DFT results

Task: estimate the rigid-ion Morse (force field) result for Mg3ZnO4 (Pmm2) (+1.5% biaxial strain in the (010) plane, other dimensions held).
Answer: energy relative to the unstrained cell 4.825 meV/atom and mean in-plane stress, positive in tension 4.407 GPa